DFT results

| compound | symmetry | case | functional | remark | result |
|---|---|---|---|---|---|
| VB | I41/amd | (110) surface, 5.3 Å film | PBEsol | - | surface energy 3.8 J/m^2 |
| Y$_{3}$ZnGa$_{2}$ | - | (110)-oriented film, about 10 Å thick | r²SCAN | - | WF 3.5 eV |
| HfSc$_{2}$Pt$_{2}$Ag$_{3}$ | Amm2 | - | PBEsol | - | volume 18 Å3/atom |
| MgZn$_{3}$Se$_{3}$Te | R3m | - | rMS-RPBEl | doubtful: it includes the strain energy of another functional's geometry | formation energy -0.7 eV per atom |
| Nb$_{2}$SiSTe | P3m1 | - | SCAN+rVV10 | - | DOS near E$_{F}$ (about ±0.4 eV) 0.357 states/eV per atom |
| KLi2LuSb2 | P-3m1 | (11-20) surface, 6.9 Å film | HSE06 | - | electron affinity χ 2.5 eV |
| CuCd$_{2}$GaTeS$_{3}$ | Cm | - | HSE06 | - | formation energy -0.6 eV per atom |
| LaGa$_{3}$Al | I4mm | (100) surface plane, 11.2 Å film | rMS-RPBEl | doubtful: it includes the strain energy of another functional's geometry | surface energy 0.6 J/m^2 |